DFT results

We ran DFT (PBEsol) on tetragonal Co₅Al₄ (I4/mmm) and found that its magnetic moment is 0.29 μ_B/atom. When trigonal Ti₂VSSe₅ (P3m1) (+4.5% shear strain between [11-20] and [1-100]) is calculated with DFT-LDA, the magnetic moment is 0.11 μ_B/atom. We ran DFT (r2SCAN) on orthorhombic Co₂Pt (Cmcm) (spins parallel) and found that its magnetic moment is 1.42 μ_B/atom. When monoclinic Zr₂CrWN₄ (C2/m) (on the lattice of Zr2TiWN4) is calculated with DFT-LDA, the magnetic moment is 0.32 μ_B/atom. When monoclinic MgLa₂FeO₆ (C2/m) (at 6 GPa) is calculated with SCAN, the magnetic moment is 0.20 μ_B/atom. We ran DFT (PBEsol) on tetragonal NpCu₄Al₈ (I4/mmm) (+1.5% biaxial strain in the (001) plane) (remark: doubtful) and found that its magnetic moment is 0.33 μ_B/atom. We ran DFT (r2SCAN) on Mn3Ge (Pm-3m) and found that its magnetic moment is 2.31 μ_B/atom. In experiments on Mn3Ge (D0_22, I4/mmm), the saturation moment per atom is 0.23 μB (298 K, composition Mn3.4Ge). When tetragonal VCoFe (P4/nmm) is calculated with LAK (remark: doubtful), the magnetic moment is 0.94 μ_B/atom. We ran DFT (r2SCAN) on tetragonal MnPt₇ (I4/mmm) and found that its magnetic moment is 0.67 μ_B/atom. When cubic HfFe₄Pt (F4̄3m) (spins parallel) is calculated with hybrid DFT (HSE06), the magnetic moment is 1.75 μ_B/atom. We ran DFT (r2SCAN) on tetragonal ZrTaCoSi₂ (I4̄m2) and found that its magnetic moment is 0.41 μ_B/atom. We ran DFT (PBEsol) on orthorhombic Ca₂VO₄ (Pbam) (spins ferromagnetic) and found that its magnetic moment is 0.14 μ_B/atom. We ran OFR2 on cubic VNi₇ (Fm3̄m) and found that its magnetic moment is 0.24 μ_B/atom. When trigonal PdCo₂PtSn₂ (P3m1) is calculated with DFT (PBEsol), the magnetic moment is 0.30 μ_B/atom. When Fe2Pd7 (P-31m) (on the lattice of Fe2Ni7) is calculated with DFT (PBEsol), the magnetic moment is 0.78 μ_B/atom. We ran DFT-LDA on tetragonal Y₂MnPt₄As₃ (P4̄m2) and found that its magnetic moment is 0.40 μ_B/atom.